Calculated properties

Ir7In in No. 225 by r2SCAN → lowest optical phonon frequency at Γ (imaginary shown as negative) 84.90 cm^-1
MgAu4Sn in No. 216 by MACE-MPA-0 (machine-learned potential) → lowest optical phonon frequency at Γ (imaginary shown as negative) -48.18 cm^-1
MgAl2Te4 in No. 166 by PBEsol+D3 → lowest optical phonon frequency at Γ (imaginary shown as negative) 23.76 cm^-1
FrNbN2 in No. 227 by PET-MAD-S 1.6 (machine-learned potential) → lowest optical phonon frequency at Γ (imaginary shown as negative) -180.0 cm^-1
La2Co2Al in No. 71 by PBEsol → lowest optical phonon frequency at Γ (imaginary shown as negative) 77.01 cm^-1
Zr2CSb in No. 194 by PBEsol → lowest optical phonon frequency at Γ (imaginary shown as negative) 79.88 cm^-1, ab-plane electron-phonon resistivity at 300 K 19.38 μΩ·cm, phonon-limited resistivity along the c axis at 300 K 31.54 μΩ·cm, electron-phonon mass enhancement parameter λ 0.504, electronic mean free path at T = 300 K 5.819 nm
AuSbO4 in I-4 by r2SCAN → lowest optical phonon frequency at Γ (imaginary shown as negative) 150.2 cm^-1, orientation-averaged phonon thermal conductivity at 300 K 9.897 W/(m K), κL perpendicular to c at 300 K 12.46 W/(m K), κL along the c axis at 300 K 4.772 W/(m K), mean κ_lat of the monoisotopic crystal at T = 300 K 9.918 W/(m K)
Cd2Zn2Se3Te in No. 160 by PBEsol → lowest optical phonon frequency at Γ (imaginary shown as negative) 28.95 cm^-1
Ruddlesden-Popper Ba2ZrO4 in No. 139, external pressure of 12 GPa by SOGGA → lowest optical phonon frequency at Γ (imaginary shown as negative) 102.2 cm^-1, one-third of the trace of the high-frequency dielectric tensor 4.702, directionally averaged long-wavelength refractive index 2.168, birefringence (ne − no) 0.054
Ga2ZnGeO6 in No. 146 by HSE06 → lowest optical phonon frequency at Γ (imaginary shown as negative) 123.2 cm^-1
Pd2Ag3 in No. 166 by EAM (force field) → lowest optical phonon frequency at Γ (imaginary shown as negative) 43.60 cm^-1
Hf3Al2B4 in No. 155, -1.6% uniaxial strain parallel to [1-100] by r2SCAN → lowest optical phonon frequency at Γ (imaginary shown as negative) 115.2 cm^-1